Computed values

1. wet-etch step in which aqueous OH⁻ breaks the Ge-H bond of SiGe (modeled as the cluster GeH(SiH<sub>3</sub>)(OH)-H), 3 extra explicit H2O, [etchant] = 1 M, associative pathway: r²SCAN-D4/SMD//B3LYP-D4 (remark: this method missed its lab check; rough, as its top isn't a saddle; ωB97M-V's barriers for Ge and SiGe are far above those from measured etch rates) log10 of the pseudo-first-order Eyring rate constant per bond in s⁻¹ at 25 °C and 1 mol/L etchant -2.8